With r2SCAN ΔSCF on r2SCAN+rVV10 geometries, we obtain for an F atom (bonded to C) of intact adsorbed CF2 on non-crystalline HfO2 carrying 6.7 OH per nm² of surface (areal coverage of 0.84 per square nanometer) (remark: not checked against measurements; one small patch, and a learned potential made the glass; partly dissociated, with a bond stretched by over 18%; at best metastable, as a reacted form is lower; a bond of the surface opens) a F 1s binding energy minus that of F bonded to C in gaseous CF2 of -4.79 eV, a F 1s CLS in the initial-state approximation, relative to F bonded to C in isolated CF2 molecules of -2.76 eV and a screening contribution to the F 1s binding energy shift with respect to F bound to C in gaseous CF2 of -2.03 eV.
With HSE06 ΔSCF on r2SCAN+rVV10 geometries, we obtain for an F atom (bonded to Si of the surface; F-surface Si 1.61 Å) of reacted XeF2 (split into Xe (with no bond to the surface) and 2 × F (on Si)) on Si(111), with one Cl on each top Si atom (coverage 0.87 per nm²) (remark: not checked against measurements; other products may be lower) a F 1s binding energy minus that of F bonded to Xe in gaseous XeF2 of -0.87 eV.